Calculated properties

Within GAM, Sn3PtS8 (space group R-3m) is found to have a calculated widest DOS gap near the Fermi level E_F of 1.089 eV and a calculated energy gap between occupied and unoccupied states of 1.089 eV.

K2NbCl6(10-10) (space group P-3m1, trigonal) (11.9 Å thin film) was studied in MACE-MPA-0 (machine-learned potential), where its E_surf equals 0.06 J m-2.

CsK2AsO4(1 0 0) (space group I-42m, tetragonal) (9.6 Å thin film) was studied in r²SCAN+D3(BJ), where its valence band maximum below the vacuum level equals 5.56 eV.

Within r²SCAN, Mg substituting for Ti in Ti2CrPt2CuAl2 (space group P-4m2) (1 in 8) is found to have a density of states N(E) averaged over approximately E_F ± 0.4 eV of 0.508 states/eV per atom.

Within r²SCAN, Ti3MoCo2 (space group Cmmm) is found to have a V/N of 14.1 Å³/atom.

Mg4YPt2(0 0 1) (space group P42/mnm, tetragonal) (4.4 Å thin film) was studied in vdW-DF (remark: doubtful: it includes the strain energy of another functional's geometry), where its E_surf equals 1.13 J m-2.

Within r²SCAN, MnAu3(1 0 0) (space group I4/mmm, tetragonal) (4.0 Å thin film) is found to have a density of states N(E) averaged over approximately E_F ± 0.2 eV of 0.346 states/eV per atom, an electron spin polarization in an energy window around E_F of -1.90 % and a largest local magnetic moment (spin contribution) of 4.520 μ_B.

Bi_Ge in thortveitite-type In2Ge2O7 (1 in every 6 substituted) was studied in HSE, where its length of lattice vector a equals 6.645 Å, its unit cell dimension b equals 9.028 Å, its unit-cell parameter c equals 5.011 Å, its mean dopant–neighbour distance over the 4 closest atoms equals 2.065 Å and its change in average atomic volume equals 2.451 %.

A neutral Si-on-Sn antisite (site 4 of 4) in Si3GeSn2 (space group P3m1) (36-atom cell) was studied in r²SCAN, where its average outward movement of the atoms coordinating the defect site equals -0.176 Å and its max. displacement of host atoms equals 0.192 Å.

Ga8Se3S5 (space group Cm, monoclinic) was studied in r²SCAN+D3(BJ), where its V/N equals 22.6 Å³/atom.

Cs2PdSe2 (space group Immm, orthorhombic) was studied in SevenNet-l3i5+D3(BJ) (machine-learned potential), where its compression modulus equals 27 GPa.

Fe7Rh (space group Im-3m, cubic) was studied in WC, where its density of states N(E) averaged over approximately E_F ± 0.4 eV equals 0.879 states/eV per atom, its electron spin polarization in an energy window around E_F equals 7.51 % and its largest local magnetic moment (spin contribution) equals 2.549 μ_B.